{"formula": "aqueous wet-etch step in which two HF together break the Ga-N bond of the GaN model Ga(OH)2(H2O)-NHGa(OH)2(H2O)", "case": "via initial addition of the incoming ligand to the metal, 1 M etchant as a preformed complex, 3 added explicit waters", "xc": "B3LYP-D4/C-PCM", "remark": "this method missed its lab check; rough, as its top isn't a saddle; the metal has fewer neighbors than in many solids, so may react far more easily than its film; the metal may hold too few waters; ωB97M-V's barriers on metals are below measured ones; forms with a further bridge, which can be much lower, were left out", "ΔG at 25 °C from the lower to the upper of the two points defining the ωB97M-V barrier [kJ mol⁻¹]": 61.7}
{"formula": "water-induced Si–Si bond scission in the Si(OH)3-SiH3 cluster model of silicon in aqueous solution", "case": "no further explicit waters, etchant at 1 mol/L, direct path with no adduct", "xc": "B3LYP-D4/C-PCM", "remark": "this method missed its lab check", "ΔG at 25 °C from the lower to the upper of the two points defining the ωB97M-V barrier [kJ mol⁻¹]": 168.7}
{"formula": "the aqueous cleavage of the Si-Cl bond of Si(OSiH3)2(OH)-Cl (a cluster model of SiO2 with leftover Cl) by OH⁻", "case": "3 further explicit waters, etchant at 1 mol/L, direct path with no adduct", "xc": "B3LYP-D4/C-PCM", "remark": "this method missed its lab check", "ΔG at 25 °C from the lower to the upper of the two points defining the ωB97M-V barrier [kJ mol⁻¹]": 56.6}
{"formula": "Si-C cleavage by OH⁻(aq) in Si(OH)3-CH2SiH3 (cluster model for SiC or SiCO)", "case": "4 additional explicit water molecules, 1 M etchant, associative mechanism", "xc": "B3LYP-D4/C-PCM", "remark": "this method missed its lab check; B3LYP-D4 and ωB97M-V disagree, so the saddle may be misplaced", "ΔG at 25 °C from the lower to the upper of the two points defining the ωB97M-V barrier [kJ mol⁻¹]": 136.7}
{"formula": "HF/AcOH-induced Si–O scission in Si(OH)3-OSi(OH)3 (a cluster mimicking SiO2) in aqueous medium", "case": "1 M pre-complexed etchant, +3 explicit H2O, associative route", "xc": "B3LYP-D4/C-PCM", "remark": "this method missed its lab check", "ΔG at 25 °C from the lower to the upper of the two points defining the ωB97M-V barrier [kJ mol⁻¹]": 37.8}
{"formula": "aqueous cleavage of the Si-O bond of Si(CH3)2-O in the ring Si(CH3)2O(SiH2O)2 (a cluster model of a low-k organosilicate) by OH⁻", "case": "3 additional explicit water molecules, 1 M etchant, associative mechanism", "xc": "B3LYP-D4/C-PCM", "remark": "this method missed its lab check", "ΔG at 25 °C from the lower to the upper of the two points defining the ωB97M-V barrier [kJ mol⁻¹]": 63.4}
{"formula": "aqueous-phase reaction of Si(OH)3-OH with HF and H3O⁺ that breaks the Si–O bond", "case": "1 M pre-complexed etchant, +3 explicit H2O, associative route", "xc": "B3LYP-D4/C-PCM", "remark": "this method missed its lab check", "ΔG at 25 °C from the lower to the upper of the two points defining the ωB97M-V barrier [kJ mol⁻¹]": 63.3}
{"formula": "Si-O bond-breaking step for hydridosilsesquioxane (cluster model SiH3-OSiH3) reacting with HF2⁻ in water", "case": "3 additional explicit water molecules, 1 M etchant, associative mechanism", "xc": "B3LYP-D4/C-PCM", "remark": "this method missed its lab check", "ΔG at 25 °C from the lower to the upper of the two points defining the ωB97M-V barrier [kJ mol⁻¹]": 71.1}
{"formula": "the aqueous cleavage of the Si-C bond of Si(OH)2F-CH3 (a cluster model of a low-k organosilicate) by HF2⁻", "case": "3 further explicit waters, etchant at 1 mol/L, direct path with no adduct", "xc": "B3LYP-D4/C-PCM", "remark": "this method missed its lab check", "ΔG at 25 °C from the lower to the upper of the two points defining the ωB97M-V barrier [kJ mol⁻¹]": 165.8}
{"formula": "Si-Si scission by OH⁻(aq) (Si model cluster: SiH(OH)2-SiH3)", "case": "3 additional explicit water molecules, 1 M etchant, associative mechanism", "xc": "B3LYP-D4/C-PCM", "remark": "this method missed its lab check", "ΔG at 25 °C from the lower to the upper of the two points defining the ωB97M-V barrier [kJ mol⁻¹]": 54.9}
{"formula": "GeH(SiH3)F-H + HO2⁻ reaction (Ge-H oxidation in water, cluster model of SiGe)", "case": "extra explicit H2O: 3, etchant: 1 mol/L, reaction type: multistep oxidation", "xc": "B3LYP-D4/C-PCM", "remark": "this method missed its lab check; ωB97M-V's barriers for Ge and SiGe are far above those from measured etch rates", "ΔG at 25 °C from the lower to the upper of the two points defining the ωB97M-V barrier [kJ mol⁻¹]": 98.0}
{"formula": "aqueous HO2⁻ etch step that breaks the Al-N bond of the AlN model cluster Al(OH)2(H2O)-NHAl(OH)2(H2O) but not the etchant's O-O bond", "case": "3 additional explicit H₂O, etchant at 1 mol L⁻¹, path starting with binding of the new group at the metal center", "xc": "B3LYP-D4/C-PCM", "remark": "this method missed its lab check; the metal has fewer neighbors than in many solids, so may react far more easily than its film; the metal may hold too few waters; ωB97M-V's barriers on metals are below measured ones; forms with a further bridge, which can be much lower, were left out", "ΔG at 25 °C from the lower to the upper of the two points defining the ωB97M-V barrier [kJ mol⁻¹]": 69.2}
{"formula": "Si-C cleavage by HF2⁻(aq) in Si(OH)3-CH2SiH3 (cluster model for SiC or SiCO)", "case": "1 further explicit water, etchant at 1 mol/L, associative path", "xc": "B3LYP-D4/C-PCM", "remark": "this method missed its lab check; B3LYP-D4 and ωB97M-V disagree, so the saddle may be misplaced; with so few waters the separated reactants lie too high, so the etchant seems too reactive", "ΔG at 25 °C from the lower to the upper of the two points defining the ωB97M-V barrier [kJ mol⁻¹]": 165.5}
{"formula": "the aqueous cleavage of the W-O bond of WO2(OH)-OWO2OH (a cluster model of WO3) by H2O2 (keeping its O-O bond)", "case": "3 further explicit waters, etchant at 1 mol/L, a path on which the metal first binds the new group", "xc": "B3LYP-D4/C-PCM", "remark": "this method missed its lab check; a lower path may exist; the metal has fewer neighbors than in many solids, so may react far more easily than its film; the metal may hold too few waters; ωB97M-V's barriers on metals are below measured ones; forms with a further bridge, which can be much lower, were left out", "ΔG at 25 °C from the lower to the upper of the two points defining the ωB97M-V barrier [kJ mol⁻¹]": 52.8}
{"formula": "reaction of HF with the Si native oxide cluster model Si(OSiH3)(SiH3)2-H in water, breaking the Si–H bond", "case": "3 additional explicit water molecules, 1 M etchant, associative mechanism", "xc": "B3LYP-D4/C-PCM", "remark": "this method missed its lab check", "ΔG at 25 °C from the lower to the upper of the two points defining the ωB97M-V barrier [kJ mol⁻¹]": 86.1}
{"formula": "the aqueous cleavage of the Ti-O bond of Ti(OH)3-OTi(OH)3 (a cluster model of TiO2) by NH3", "case": "3 further explicit waters, etchant at 1 mol/L, a path on which the metal first binds the new group", "xc": "B3LYP-D4/C-PCM", "remark": "this method missed its lab check; the metal has fewer neighbors than in many solids, so may react far more easily than its film; the metal may hold too few waters; ωB97M-V's barriers on metals are below measured ones; forms with a further bridge, which can be much lower, were left out", "ΔG at 25 °C from the lower to the upper of the two points defining the ωB97M-V barrier [kJ mol⁻¹]": 72.1}
{"formula": "the aqueous cleavage of the Si-Br bond of SiH2(SiH3)-Br (a cluster model of silicon after a halogen's etch) by acid hydrolysis with H3O⁺", "case": "3 further explicit waters, etchant at 1 mol/L, associative path", "xc": "B3LYP-D4/C-PCM", "remark": "this method missed its lab check; rough, as its top isn't a saddle; probably too high, as the hydronium must stay beside the bond", "ΔG at 25 °C from the lower to the upper of the two points defining the ωB97M-V barrier [kJ mol⁻¹]": 58.4}
{"formula": "the aqueous cleavage of the Si-H bond of Si(OSiH3)(SiH3)(OH)-H (a cluster model of silicon with oxygen) by HF2⁻", "case": "3 further explicit waters, etchant at 1 mol/L, associative path", "xc": "B3LYP-D4/C-PCM", "remark": "this method missed its lab check", "ΔG at 25 °C from the lower to the upper of the two points defining the ωB97M-V barrier [kJ mol⁻¹]": 66.3}
{"formula": "aqueous cleavage of the Si-N bond of SiF3-N(SiH3)2 (a cluster model of silicon nitride) by HO2⁻ (keeping its O-O bond)", "case": "3 additional explicit water molecules, 1 M etchant, associative mechanism", "xc": "B3LYP-D4/C-PCM", "remark": "this method missed its lab check; ωB97M-V's Si-N barriers are far below those from measured etch rates", "ΔG at 25 °C from the lower to the upper of the two points defining the ωB97M-V barrier [kJ mol⁻¹]": 74.0}
{"formula": "the aqueous cleavage of the Si-N bond of Si(NH2)2(OH)-NHSiH3 (a cluster model of silicon nitride) by OH⁻ with N(CH3)4⁺", "case": "3 further explicit waters, etchant at 1 mol/L, its parts already together, associative path", "xc": "B3LYP-D4/C-PCM", "remark": "this method missed its lab check; ωB97M-V's Si-N barriers are far below those from measured etch rates", "ΔG at 25 °C from the lower to the upper of the two points defining the ωB97M-V barrier [kJ mol⁻¹]": 77.7}
{"formula": "water attack in the aqueous phase that breaks the Si–Si bond of Si(OH)2-Si on a (100)-type edge of a ten-atom silicon cage passivated with hydrogen", "case": "3 additional explicit water molecules, pure water, direct pathway without an adduct", "xc": "B3LYP-D4/C-PCM", "remark": "this method missed its lab check", "ΔG at 25 °C from the lower to the upper of the two points defining the ωB97M-V barrier [kJ mol⁻¹]": 82.9}
{"formula": "aqueous cleavage of the Si-Ge bond of Si(OSiH3)3-GeH3 (a cluster model of SiGe under its native oxide) by water", "case": "3 additional explicit water molecules, pure water, associative mechanism", "xc": "B3LYP-D4/C-PCM", "remark": "this method missed its lab check; ωB97M-V's barriers for Ge and SiGe are far above those from measured etch rates", "ΔG at 25 °C from the lower to the upper of the two points defining the ωB97M-V barrier [kJ mol⁻¹]": 107.2}
{"formula": "aqueous oxidation of the Si-Si bond of SiH3-SiH3 (a cluster model of silicon) by peracetic acid", "case": "single-step oxidation in 1 M etchant, 3 extra water molecules treated explicitly", "xc": "B3LYP-D4/C-PCM", "remark": "this method missed its lab check", "ΔG at 25 °C from the lower to the upper of the two points defining the ωB97M-V barrier [kJ mol⁻¹]": 107.1}
{"formula": "B-O bond breaking by aqueous H3PO4 etchant in a B(OH)2-OSi(OH)3 cluster model of BSG (borosilicate glass)", "case": "3 additional explicit water molecules, 1 M etchant, associative mechanism", "xc": "B3LYP-D4/C-PCM", "remark": "this method missed its lab check", "ΔG at 25 °C from the lower to the upper of the two points defining the ωB97M-V barrier [kJ mol⁻¹]": 48.6}
{"formula": "HF2⁻-induced splitting of the Si–Si linkage in Si(SiH3)F2-SiH3 (a molecular model of silicon) in water with NH4⁺ present", "case": "1 M pre-complexed etchant, +3 explicit H2O, associative route", "xc": "B3LYP-D4/C-PCM", "remark": "this method missed its lab check; rough, as its top isn't a saddle; B3LYP-D4 and ωB97M-V disagree, so the saddle may be misplaced", "ΔG at 25 °C from the lower to the upper of the two points defining the ωB97M-V barrier [kJ mol⁻¹]": 93.3}
{"formula": "aqueous oxidation of the Ge-Ge bond of GeH(SiH3)2-GeH3 (a cluster model of SiGe) by HO2⁻", "case": "extra explicit H2O: 3, etchant: 1 mol/L, reaction type: multistep oxidation", "xc": "B3LYP-D4/C-PCM", "remark": "this method missed its lab check; ωB97M-V's barriers for Ge and SiGe are far above those from measured etch rates", "ΔG at 25 °C from the lower to the upper of the two points defining the ωB97M-V barrier [kJ mol⁻¹]": 115.3}
{"formula": "water-induced Si–Si bond scission in the Si(SiH3)(OH)2-SiH3 cluster model of silicon in aqueous solution", "case": "3 additional explicit water molecules, pure water, direct pathway without an adduct", "xc": "B3LYP-D4/C-PCM", "remark": "this method missed its lab check", "ΔG at 25 °C from the lower to the upper of the two points defining the ωB97M-V barrier [kJ mol⁻¹]": 96.0}
{"formula": "F⁻ attack on a Si(OSiH3)2(OH)-OH cluster representing SiO2 with Si–O bond rupture in aqueous medium", "case": "3 additional explicit water molecules, 1 M etchant, associative mechanism", "xc": "B3LYP-D4/C-PCM", "remark": "this method missed its lab check", "ΔG at 25 °C from the lower to the upper of the two points defining the ωB97M-V barrier [kJ mol⁻¹]": 97.4}
{"formula": "the aqueous cleavage of the Si-O bond of Si(OH)3-OGe(OH)3 (a cluster model of SiGe's oxide) by H3PO4", "case": "3 further explicit waters, etchant at 1 mol/L, associative path", "xc": "B3LYP-D4/C-PCM", "remark": "this method missed its lab check", "ΔG at 25 °C from the lower to the upper of the two points defining the ωB97M-V barrier [kJ mol⁻¹]": 49.3}
{"formula": "acid hydrolysis of the Ti–O bond in the TiO2 cluster model Ti(OH)2F-OTi(OH)3 by aqueous H3O⁺", "case": "reactants plus 3 explicit H2O, etchant conc. 1 M, hydrolysis route", "xc": "B3LYP-D4/C-PCM", "remark": "this method missed its lab check; the metal has fewer neighbors than in many solids, so may react far more easily than its film; the metal may hold too few waters; ωB97M-V's barriers on metals are below measured ones; forms with a further bridge, which can be much lower, were left out", "ΔG at 25 °C from the lower to the upper of the two points defining the ωB97M-V barrier [kJ mol⁻¹]": 30.9}
{"formula": "aqueous In–N oxidation reaction between H2O2 and the In(OH)2(H2O)–NH2 molecular cluster model of InN", "case": "extra explicit H2O: 3, etchant: 1 mol/L, reaction type: multistep oxidation", "xc": "B3LYP-D4/C-PCM", "remark": "this method missed its lab check; the metal has fewer neighbors than in many solids, so may react far more easily than its film; the metal may hold too few waters; ωB97M-V's barriers on metals are below measured ones", "ΔG at 25 °C from the lower to the upper of the two points defining the ωB97M-V barrier [kJ mol⁻¹]": 126.8}
{"formula": "wet-etch reaction in which HF in water breaks the Si-Si bond of silicon modeled as a Si(SiH3)(OH)F-SiH3 cluster", "case": "3 additional explicit water molecules, 1 M etchant, associative mechanism", "xc": "B3LYP-D4/C-PCM", "remark": "this method missed its lab check", "ΔG at 25 °C from the lower to the upper of the two points defining the ωB97M-V barrier [kJ mol⁻¹]": 95.9}